r2SCAN gives Cs2ZnOsC6N6 (Fm-3m) an elastic constant (C11) of 104 GPa, an elastic constant (C12) of 44.1 GPa and an elastic constant (C44) of 3.8 GPa.

r²SCAN+rVV10 gives KPrGeSe4 (P21) an elastic constant (C46) of 0.2 GPa.

r2SCAN predicts that ScNiIrSi2 (I-4m2) has an elastic constant (C11) of 244 GPa, an elastic constant (C12) of 95.0 GPa, an elastic constant (C13) of 143 GPa, an elastic constant (C33) of 311 GPa, an elastic constant (C44) of 84.1 GPa and an elastic constant (C66) of 84.7 GPa.

r2SCAN predicts that Cu6Sc5Y (Immm) has an elastic constant (C44) of 39.7 GPa, an elastic constant (C55) of 36.8 GPa and an elastic constant (C66) of 42.5 GPa.

r2SCAN predicts that FeGa2SeS3 (P1) has an elastic constant (C24) of -3.3 GPa, an elastic constant (C25) of -0.5 GPa, an elastic constant (C26) of 2.6 GPa, an elastic constant (C34) of -2.7 GPa, an elastic constant (C35) of -2.7 GPa and an elastic constant (C36) of 1.2 GPa.

r²SCAN+rVV10 predicts that Rb3Ce2SnS6 (C2/m) has an elastic constant (C46) of 10.9 GPa.

r2SCAN gives Zn2Au2Pd (R-3m) an elastic constant (C11) of 225 GPa, an elastic constant (C12) of 130 GPa, an elastic constant (C13) of 107 GPa, an elastic constant (C33) of 160 GPa, an elastic constant (C44) of 41.4 GPa and an elastic constant (C14) of -33.5 GPa.

r2SCAN predicts that Ba4AlSbO8 (Cmmm) has an elastic constant (C44) of 41.4 GPa, an elastic constant (C55) of 43.8 GPa and an elastic constant (C66) of 40.5 GPa.

r2SCAN gives Pt6Pd5Sc (Immm) an elastic constant (C11) of 275 GPa, an elastic constant (C12) of 179 GPa, an elastic constant (C13) of 201 GPa, an elastic constant (C22) of 282 GPa, an elastic constant (C23) of 173 GPa and an elastic constant (C33) of 278 GPa.

r²SCAN+rVV10 gives C4H2Ag2O4 (P21/c) an elastic constant (C46) of 4.2 GPa.

r2SCAN gives Sc5SbAs4 (I4/m) an elastic constant (C16) of 17.4 GPa.

r2SCAN gives δ-LaB3O6 an elastic constant (C44) of 91.5 GPa, an elastic constant (C55) of 127 GPa, an elastic constant (C66) of 88.6 GPa, an elastic constant (C15) of 17.1 GPa, an elastic constant (C25) of 3.5 GPa and an elastic constant (C35) of -7.4 GPa.

r2SCAN gives Ta2Fe3Ru (P63/mmc) an elastic constant (C11) of 300 GPa, an elastic constant (C12) of 155 GPa, an elastic constant (C13) of 126 GPa, an elastic constant (C33) of 371 GPa and an elastic constant (C44) of 72.0 GPa.

r2SCAN predicts that TaRh8 (I4/mmm) has an elastic constant (C11) of 500 GPa, an elastic constant (C12) of 120 GPa, an elastic constant (C13) of 209 GPa, an elastic constant (C33) of 414 GPa, an elastic constant (C44) of 189 GPa and an elastic constant (C66) of 113 GPa.

r²SCAN+rVV10 gives Sr6RhPd (C2/m) an elastic constant (C46) of -0.2 GPa.

r2SCAN gives InCo4Sc5 (P4/mmm) an elastic constant (C11) of 177 GPa, an elastic constant (C12) of 39.2 GPa, an elastic constant (C13) of 58.6 GPa, an elastic constant (C33) of 152 GPa, an elastic constant (C44) of 62.5 GPa and an elastic constant (C66) of 59.8 GPa.

r2SCAN predicts that AlPtTa6 (Pm-3) has an elastic constant (C11) of 405 GPa, an elastic constant (C12) of 122 GPa and an elastic constant (C44) of 87.5 GPa.

r2SCAN gives La2Zn6In (P-3m1) an elastic constant (C11) of 89.8 GPa, an elastic constant (C12) of 53.1 GPa, an elastic constant (C13) of 53.7 GPa, an elastic constant (C33) of 110 GPa, an elastic constant (C44) of 34.9 GPa and an elastic constant (C14) of 15.7 GPa.

r²SCAN+rVV10 gives Al2LaBa2As4 (C2/m) an elastic constant (C46) of -1.8 GPa.

r²SCAN+rVV10 predicts that C6H21BN3P (Cc) has an elastic constant (C44) of 6.9 GPa, an elastic constant (C55) of 2.8 GPa, an elastic constant (C66) of 3.5 GPa, an elastic constant (C15) of 0.2 GPa, an elastic constant (C25) of -0.4 GPa and an elastic constant (C35) of -0.8 GPa.

r2SCAN predicts that AlNaP2O7 (P21/c) has an elastic constant (C11) of 210 GPa, an elastic constant (C12) of 53.9 GPa, an elastic constant (C13) of 59.8 GPa, an elastic constant (C22) of 136 GPa, an elastic constant (C23) of 61.8 GPa and an elastic constant (C33) of 211 GPa.

r2SCAN gives Al4Ir2Co (R-3m) an elastic constant (C11) of 297 GPa, an elastic constant (C12) of 125 GPa, an elastic constant (C13) of 108 GPa, an elastic constant (C33) of 274 GPa, an elastic constant (C44) of 69.4 GPa and an elastic constant (C14) of -5.2 GPa.

r2SCAN predicts that InNa2 (C2221) has an elastic constant (C44) of 12.9 GPa, an elastic constant (C55) of 8.6 GPa and an elastic constant (C66) of 12.3 GPa.

r2SCAN gives 2H-CuYO2 an elastic constant (C11) of 191 GPa, an elastic constant (C12) of 68.6 GPa, an elastic constant (C13) of 93.3 GPa, an elastic constant (C33) of 288 GPa and an elastic constant (C44) of 14.3 GPa.

r2SCAN predicts that NiGaSi (P4/nmm) has an elastic constant (C11) of 217 GPa, an elastic constant (C12) of 105 GPa, an elastic constant (C13) of 121 GPa, an elastic constant (C33) of 197 GPa, an elastic constant (C44) of 66.9 GPa and an elastic constant (C66) of 41.7 GPa.

r2SCAN gives AuSc2Si (Amm2) an elastic constant (C11) of 171 GPa, an elastic constant (C12) of 86.1 GPa, an elastic constant (C13) of 75.6 GPa, an elastic constant (C22) of 128 GPa, an elastic constant (C23) of 62.3 GPa and an elastic constant (C33) of 207 GPa.

r2SCAN gives ZnNi7As2 (I4/mmm) an elastic constant (C11) of 234 GPa, an elastic constant (C12) of 137 GPa, an elastic constant (C13) of 161 GPa, an elastic constant (C33) of 219 GPa, an elastic constant (C44) of 91.5 GPa and an elastic constant (C66) of 78.1 GPa.

r2SCAN predicts that Zn2AuPd6 (Fmmm) has an elastic constant (C44) of 86.9 GPa, an elastic constant (C55) of 38.8 GPa and an elastic constant (C66) of 91.6 GPa.

r²SCAN+rVV10 predicts that PbS2O3 (Pbca) has an elastic constant (C44) of 11.4 GPa, an elastic constant (C55) of 13.7 GPa and an elastic constant (C66) of 18.5 GPa.

r2SCAN gives SnCo2Zr2 (Cmmm) an elastic constant (C11) of 175 GPa, an elastic constant (C12) of 81.8 GPa, an elastic constant (C13) of 98.3 GPa, an elastic constant (C22) of 243 GPa, an elastic constant (C23) of 67.8 GPa and an elastic constant (C33) of 185 GPa.

r²SCAN+rVV10 predicts that AgS2O6F2 (P-1) has an elastic constant (C44) of 13.6 GPa, an elastic constant (C55) of 10.1 GPa, an elastic constant (C66) of 9.4 GPa, an elastic constant (C14) of 7.2 GPa, an elastic constant (C15) of 1.7 GPa and an elastic constant (C16) of -0.9 GPa.

r2SCAN gives CaLaGa3S7 (P21) an elastic constant (C46) of 3.2 GPa.